Simulation summary

SevenNet-0 (machine-learned potential) run on NiAuCu2Zn4 [R-3m], Au_Ni (q = 0) defect, 32-atom cell, from the pure elements finished: formation energy = 0.21 eV
HSE06 run on NaAuC2(110) [P4/mmm], 5.3 Å film finished: theoretical smallest direct gap = 3.101 eV
HISS run on Sc3IrGa5(10-10) [P-62m], 5.7 Å film (remark: doubtful: it includes the strain energy of another functional's geometry) finished: surface energy = 1.73 J/m2
PBEsol run on Hf2Fe2Zn [P4/mbm], Mn_Fe defect, 1 in 12 finished: density of states within about 0.4 eV of the Fermi level = 0.981 states/eV per atom, spin polarisation near the Fermi level = -5.02 %, net spin moment of the cell = 3.32 μB, largest spin moment on one atom = 0.653 μB
OFR2 run on ScZr2InN [P4/mmm], Vac_Zr (q = 0) defect, 30-atom cell, from the pure elements (remark: doubtful: it includes the strain energy of another functional's geometry) finished: formation energy = 1.44 eV
HSE06 run on Ba3Pd7In2 [C2/m], (100) surface, 9.4 Å film finished: theoretical band gap = 0.00 eV
PBEsol run on Tl3NbO4 [Imm2], Hg_Tl defect (3-fold site), 1 in 12 finished: theoretical widest gap near the Fermi level = 1.577 eV, theoretical gap between filled and empty levels = 0.041 eV
PBEsol run on Sr4In2Ga(10-11) [R-3m], 9.5 Å film finished: surface energy = 0.67 J/m2
r2SCAN run on YbMgGe [Pnma], neutral Mg-on-Ge antisite, 24-atom cell finished: mean outward shift of the defect site's first shell of neighbours = 0.073 Å, largest shift of a host atom = 0.090 Å
HISS run on SrRh2Zn, (11-20) surface slab, about 11 Å thick (on the ordered crystal's own axes), with Ru for the outermost Rh finished: work function = 3.63 eV
HSE12s run on HfPdSi(010) [P2_1/m], 3.9 Å film finished: ionization potential = 4.71 eV
HISS run on Co2Rh3NiAl6 [Immm] finished: volume = 12.2 Å³/atom